| crystal | space group | method | result | experiment |
|---|---|---|---|---|
| Na2LiCdF6 | P21/c | HSE06 | computed smallest direct band-gap energy Eg,dir 0.93 eV | - |
| trigonal Rb6Mn3Cl14 | P3, no. 143 | r²SCAN+U+rVV10 | computed smallest direct band-gap energy Eg,dir 0.40 eV | - |
| rhombohedral LiYSeS | R3m, no. 160 | HSE06 | computed smallest direct band-gap energy Eg,dir 3.78 eV; computed electronic band gap Eg with SOC included 2.57 eV | - |
| tetragonal MnSnRuO6 | P4_2nm, no. 102 | HSE06 | computed smallest direct band-gap energy Eg,dir 1.54 eV | - |
| monoclinic Bi4O3(BO3)2 | P2_1/c, no. 14 | HSE06 | computed smallest direct band-gap energy Eg,dir 4.00 eV; computed electronic band gap Eg with SOC included 3.53 eV; computed minimum direct band gap with spin-orbit coupling 3.53 eV | band gap = 3.02 eV |
| monoclinic SrMgCo2F8 | P2/m, no. 10 | r²SCAN+U | computed smallest direct band-gap energy Eg,dir 4.03 eV | - |
| rhombohedral Eu6OsO12 | R-3, no. 148 | HSE06 | computed smallest direct band-gap energy Eg,dir 1.13 eV | - |
| rhombohedral IrTe6I3 | R-3c, no. 167 | HSE06 | computed smallest direct band-gap energy Eg,dir 1.30 eV; computed electronic band gap Eg with SOC included 1.14 eV; computed minimum direct band gap with spin-orbit coupling 1.16 eV | - |